Computed values

According to DFT-PBEsol, tetragonal potassium lithium cadmium telluride KLiCdTe2 [I-4m2, no. 119] has a density of 4.550 g/cm³, a mean distance to the nearest neighbour of 3.021 Å, a lattice constant a of 4.495 Å, a lattice constant c of 14.94 Å and a mean distance from the Cd site to its 4 nearest neighbours of 2.837 Å.
According to PET-OMat-S (machine-learned potential), Mg2Y3Ag [P4/mmm] has a shear modulus (Hill average) of 23.49 GPa, a Young's modulus (Hill average) of 60.17 GPa, an elastic constant C11 of 67.86 GPa, an elastic constant C12 of 38.42 GPa, an elastic constant C13 of 36.77 GPa and an elastic constant C33 of 55.21 GPa.
According to DFT-PBEsol, D019 InTi3 has a formation energy of -0.18 eV/atom.
According to DFT-r2SCAN, CsK2I3 [P-3m1] has a formation energy of -1.84 eV/atom.
According to spline MEAM (force field), Si [Ia-3] (+1% biaxial strain in the (110) plane) has a lowest optical phonon at the zone centre (negative if imaginary) of 196.3 cm⁻¹.
At the r2SCAN+D3(BJ) level, tetragonal SnRaLiNaSe4 [I-4, no. 82] shows a volume of 28.8 Å³/atom.
According to HISS+SOC, monoclinic BiSbV2O8 [P2, no. 3] (under biaxial strain of +3% in the (100) plane) has a calculated band gap of 3.89 eV.
According to DFT-r2SCAN, monoclinic CaK2I2Br2 [Cm, no. 8] (remark: doubtful) has a mean electron effective mass of 0.78 m_e.
According to DFT-PBEsol, tetragonal WFe2Ni intermetallic [P4/mmm, no. 123] (under 5 GPa) has a volume of 11.1 Å³/atom.
At the DFT-PBEsol level, monoclinic cadmium magnesium calcium selenide Cd2MgCaSe4 [P2/m, no. 10] shows a formation energy of -1.03 eV/atom.
According to BEEF-vdW, orthorhombic Hf3NbPd8 intermetallic [Immm, no. 71] has a volume of 17.2 Å³/atom.
At the DFT-HSE06 level, rhombohedral FeAlB2O6 [R-3, no. 148] (remark: not the ground state) shows a formation energy of -2.47 eV/atom.
According to DFT-r2SCAN, orthorhombic strontium orthoplumbate (Sr2PbO4) [Pbam, no. 55] has a highest zone-centre vibration of the computed cell of 533.2 cm⁻¹.
According to WC, cubic TiIrBi intermetallic [F-43m, no. 216] has a hole mass (harmonic mean over directions) of 0.361 m_e, a shear modulus (Hill average) of 47.81 GPa, a Young's modulus (Hill average) of 129.7 GPa, an elastic constant C11 of 217.9 GPa and an elastic constant C12 of 117.3 GPa.
According to B1WC, ZnHfN2 [P3m1] has a calculated smallest direct gap of 3.705 eV.
At the AM05 level, Ba5In [P4/mmm] shows a density of states within about 0.2 eV of the Fermi level of 1.482 states/eV per atom.